{"formula": "TiNbRu₂ (110)", "sg": "P4/mmm", "case": "6.6 Å film", "xc": "DFT-PBEsol", "density of electronic states g(E) within roughly 0.2 eV on either side of the Fermi level [states/eV per atom]": 0.759}
{"formula": "LiAgCl₂", "sg": "I4₁/amd", "case": "Ni-on-Ag substitution, 1 in 8", "xc": "DFT (LDA)", "substitution energy E_sub [eV]": 1.14}
{"formula": "Cd6Te5Se", "sg": "P31m", "xc": "DFT-PBE", "conduction-band effective mass [m_e]": 0.05}
{"formula": "Ga₄AlP₅", "sg": "R3m", "case": "Sn-on-Ga substitution (site 4 of 4), 25% Sn", "xc": "DFT (LDA)", "computed occupied-unoccupied gap [eV]": 0.000}
{"formula": "HfZrSnSe₆", "case": "neutral Hf vacancy defect in a sheet, 36-atom cell, from the pure elements", "xc": "SevenNet-0 (machine-learned potential)", "formation energy [eV]": 5.82}
{"formula": "CoNiSi₄", "sg": "Pmmn", "case": "Al-on-Si substitution (10-fold site), 1 in 16", "xc": "DFT-PBE", "remark": "doubtful: it includes the strain energy of another functional's geometry", "substitution energy E_sub [eV]": -0.28}
{"formula": "galena (PbS)", "sg": "Fm-3m", "case": "neutral S interstitial, 32-atom cell", "xc": "DFT-PBE", "maximum change in position of a host atom [Å]": 0.987}
{"formula": "hexagonal molybdenum phosphide", "xc": "DFT-PBE", "remark": "doubtful: it includes the strain energy of another functional's geometry", "ΔEf [eV/atom]": -0.68}